First-principles data

PtLaH<sub>5</sub> (space group C2/c) / r²SCAN / partial DOS of La 5d states at E<sub>F</sub> per eV and La atom 0.23 / partial DOS of La 4f states at E<sub>F</sub> per eV and La atom 0.060 / partial DOS of Pt 5d states at E<sub>F</sub> per eV and Pt atom 0.17 / partial DOS of H 1s states at E<sub>F</sub> per eV and H atom 0.021